DFT results

crystal, system, functional, "d_min(Nb–F), q = 0 [Å]", magnitude of the Nb displacement from its lattice site for defect charge 0 [Å], "d_min(Nb–F), q = -1 [Å]", magnitude of the Nb displacement from its lattice site for defect charge -1 [Å]
cubic CaF2, niobium replacing calcium, HSE06, 2.32, 0.00, 2.45, 0.03